First-principles data

crystal; space group; system; method; remark; isotropic hf interaction constant a of ⁶⁹Ga [MHz]; ⁶⁹Ga anisotropic hyperfine parameter b (A∥ = a + 2b) [MHz]
wurtzite GaN; P63mc, #186; iron substitutional on gallium, charge 0, spin 5/2, about C3v symmetry, nucleus: Ga with 4 N at 1.94 to 1.95 Å, 3.19 Å from the atom with the most spin, mean of 6 alike; PBEsol on HSE06 geometries; the isotropic part lacks core polarization; 10.0; 1.18
beta-Ga2O3; C2/m, #12; manganese substitutional on gallium, charge +1, spin 3/2, on the Ga site with 6 O at a mean 2.00 Å, about Cs symmetry, nucleus: Ga with 6 O at 1.92 to 2.13 Å, 3.06 Å from the atom with the most spin, mean of 2 alike; HSE06; the isotropic part lacks core polarization; 17.8; 1.18